cubic gallium monophosphide, W substituting for Ga (WGa), lowest formation energy configuration for each q | HSE06 hybrid DFT (remark: not checked against measurements) | acceptor level (1-/0) above Ev 1.54 eV | pressure coefficient of ε(0/-1) − EV -7 meV/GPa | pressure derivative of the (0/-1) level depth below the conduction-band minimum -13 meV/GPa
bare C54-TiSi2(001), surface Si atom (bonded to 3 Si and 4 Ti, and to Al of the adsorbate; 0.6 Å below the adsorbate-free surface's top heavy atom) beside intact adsorbed AlMe3, coverage 0.64 per nm² | RPBE ΔSCF on r²SCAN+rVV10 geometries (remark: its lab check passed, but had no case like this; the thin slab distorts; the surface is metastable, as it has a lower form; a bond of the surface opens) | Fermi-referenced Si 2p3/2 XPS binding energy calibrated to a single measured peak 99.08 eV | binding energy offset of the silicon 2p3/2 photoemission peak from the substrate's own peak 0.00 eV
SiO₂ in a low-density amorphous state, reaction Si-O + HF → Si-F + H-O of one molecule with one Si-O bond, unreacted molecule beside one Si–O bond (1.62 Å, chosen for a low saddle-point energy), Si under attack 4-fold coordinated by O, leaving O 2-fold by Si at 129° to the bond | r²SCAN+rVV10 (remark: the glass is a bond-switching model) | net Bader charge of the silicon atom under attack 3.26 e | Bader charge of the leaving oxygen -1.62 e | Bader charge on the F atom of the molecule -0.77 e | Bader effective charge of the H atom that undergoes transfer 0.75 e
wurtzite zinc monoxide, complex formed by the O vacancy and Li substituting for Zn (VO–LiZn), lowest formation energy configuration for each q | DD-r²SCAN (remark: not checked against measurements) | ΔV_rel (q = -1, EF = EV) -9.9 Å³ | relaxation volume ΔV_rel of the -1 charge state, Fermi energy at the conduction band edge -12.4 Å³ | dE_f/dε_∥ ((001) biaxial strain, tension positive, charge state -1, EF = E_VBM) 91 meV/% | minimum ∂E_form/∂ε over orientations, uniaxial tension along [100] with lateral relaxation, charge state -1, Fermi level at Ev 13 meV/% | max. dE_f/dε over orientations (uniaxial stress ∥ [100], tensile ε > 0, q = -1, EF = E_VBM) 49 meV/%
the gas-phase dissociation NiF2⁻ → NiF + F⁻ | ωB97M-V//ωB97X-D3(BJ) (remark: not checked against measurements) | D(0 K) 3.90 eV
indium gallium zinc oxide (P2/m, No. 10), zinc–oxygen divacancy (VZn–VO), Ga and Zn ordered in rows, charge +1, spin 1/2, on the O site with 2 Ga and 2 Zn at a mean 1.99 Å, about C1 symmetry, nucleus: In with 6 O at 2.12 to 2.23 Å, 2.22 Å from the atom with the most spin | r²SCAN on HSE06 geometries | ¹¹⁵In nuclear quadrupole coupling constant 169 MHz | net unpaired spin inside the atomic Voronoi polyhedron -0.004 electrons
baddeleyite (zirconium(IV) oxide), complex formed by interstitial H and interstitial H (Hᵢ–Hᵢ), lowest formation energy configuration for each q | r2SCAN meta-GGA (remark: the pair may not be bound; not checked against measurements) | transition level (0/2+) above Ev 2.70 eV | pressure coefficient of ε(+2/0) − EV 14 meV/GPa | pressure derivative of the (+2/0) level depth below the conduction-band minimum -14 meV/GPa
reaction MoH2Cp2* → MoH2(cyclo[CCHCHCHCH])(Cp)* + H* on Si-terminated tetragonal MoSi2(112) precovered with 15.7 Si per nm², slab area 1.65 × 10⁻¹⁴ cm² per cell | harmonic transition-state theory on RPBE//rev-vdW-DF2 (remark: the barrier may be far too high, as the path may not begin at the reactant's lowest pose; the surface itself rearranges; the layer rearranges into a lower form than its reference; the search may have missed a lower arrangement of the layer; the layer is metastable; may be too fast, as any rise to the separated fragments isn't counted) | log₁₀ of the surface reaction probability per collision from the gas phase at 300 °C -18.1
fcc Cu(111)/CsCl-type RuAl(110) interface, stack given from the bottom upwards, 12:5 matched surface cells, coherency strain up to 1.9%, azimuthal misorientation 5° between successive crystals' close-packed rows | PBEsol + Landauer transport (remark: the same calculation in r2SCAN missed its lab check on sharp joins of pure metals; an idealized interface; its magnetic state is unsure) | RA product 0.980 fΩ m² | ⟨R⟩ for electrons impinging from the bottom Cu lead 50.2 % | R̄ for electrons incident from the upper RuAl 58.6 % | G/A (Landauer) 0.5553 ×10¹⁵ S/m²
transfer of one nitrogen atom from adsorbed MoN(PF₃) to the Mo/N-terminated β-Mo₂N(001) surface to leave adsorbed Mo(PF₃) | harmonic transition-state theory on optB88-vdW//rev-vdW-DF2 (remark: the same calculation in rev-vdW-DF2 missed its lab check on barriers) | log10 of the forward rate coefficient in s⁻¹ at 200 °C 4.4 | log10 of the forward rate coefficient in s⁻¹ at 300 °C 5.8 | log10 of the forward rate coefficient in s⁻¹ at 400 °C 6.8 | log10 of the backward rate constant in site⁻¹ s⁻¹ at 300 °C and unit coverages 7.8
elementary step Ta(C₂H₅)I₄* + * → Ta(C₂H₄)I₄* + H* on Al₃Ta(110) with Al termination | harmonic transition-state theory on RPBE//rev-vdW-DF2 (remark: a lower minimum than the products' lies just after the saddle) | log10 of the backward rate constant in site⁻¹ s⁻¹ at 300 °C and unit coverages 5.4
electron-induced heterolytic cleavage Si(O)H → SiH⁺ + O⁻ in the gas phase | B2GP-PLYP-D3(BJ)//ωB97X-D3(BJ) (remark: not checked against measurements) | minimum energy thermochemically required for the reaction at 0 K 12.51 eV